compound, functional, shortest Al–Cu bond length between adsorbate and surface [Å], shortest bond from adsorbate Al to surface Al [Å], adsorbate Al–C bond length [Å], C–C bond length in the adsorbate [Å]
Al(C2H5)2 adsorbed on Al/Cu-terminated θ-CuAl2(101), rev-vdW-DF2, 2.43, 2.93, 1.99, 1.54